{"formula": "MnPSe4", "sg": "C2/m, No. 12", "xc": "HSE06", "calculated VBM–CBM gap [eV]": 0.00}
{"formula": "VFe4AlSi2 (vanadium iron aluminum silicide)", "sg": "R-3m, No. 166", "xc": "HSE06", "calculated largest E_g near the Fermi energy [eV]": 1.436, "calculated gap between the highest occupied and lowest unoccupied levels [eV]": 1.436}